compound, space group, case, functional, remark, net spin moment of the cell [μB], largest spin moment on one atom [μB]
monoclinic Al₂MgGeO₆, C2/c, "gold substitutional on magnesium (Au_Mg), 1 in 4", DFT-PBEsol, -, 1, 0.424
scheelite scandium vanadate, -, "lithium substitutional on vanadium (Li_V), 1 in 10", WC, -, 4, 0.712
orthorhombic Pb₆S₅Se, Pmmm, "antimony substitutional on sulfur (Sb_S) (site 3 of 3), 1 in 10", CAM-B3LYP, "doubtful: a missing or small moment may come from starting with too little spin, or none", 0.000, 0.000
tetragonal strontium orthostannate, P4₂/ncm, "sodium substitutional on tin (Na_Sn), 1 in 4", DFT-PBEsol, -, 3, 0.556
tetragonal GaNaGeO₄, I-4, "tin substitutional on gallium (Sn_Ga), 1 in 5", DFT-r2SCAN, -, 0.926, 0.125
fluorite-type platinum dialuminide, -, "vanadium substitutional on platinum, 1 in 8", DFT (LDA), doubtful: the result may owe much to the strain of another method's geometry, 2.208, 1.517
trigonal ZrHf₃S₇Se, P3m1, "iodine substitutional on sulfur (I_S) (site 1 of 7), 1 in 28", HSE06+D3(BJ), doubtful, 0.500, 0.063
cubic perovskite UKO₃, -, "titanium substitutional on uranium (Ti_U), 1 in 7", DFT-r2SCAN, -, 5, 0.733
MgCd5S6, R3, "Cu substituting for Cd (site 3 of 3), 1 in 20", DFT-PBEsol, -, 0.994, 0.313
MgCd5S5Se, P3m1, "Sb substituting for Se, 1 in 4", rev-vdW-DF2, "doubtful: the moment doesn't fit the electron count, so bands are partly filled on this k-mesh", 0.556, 0.130
BaO6Cl2, Fdd2, "Se substituting for Cl, 1 in 8", DFT (LDA), -, 1.001, 0.199
Na3LuCl6, R-3, "neutral Cl interstitial, 30-atom cell", AM05, -, 1, 0.350
rhombohedral yttrium scandium indium nitride (Y₃Sc₃In₂N₈), R-3m, "carbon substitutional on nitrogen (C_N) (site 3 of 4), 1 in 24", r²SCAN+D3(BJ)-ATM, -, 1, 0.479
magnesium metagermanate ilmenite, -, "tungsten substitutional on germanium (W_Ge), 1 in 8", DFT (LDA), -, 1.999, 1.352
orthorhombic Al₇P₂As₅, Imm2, "neutral phosphorus vacancy (V_P), 28-atom cell", rMS-RPBEl, -, 1.002, 0.068
LiNbO3-type zinc metatitanate, -, "magnesium substitutional on titanium (Mg_Ti), 12.5% Mg", TM, -, 1.999, 0.142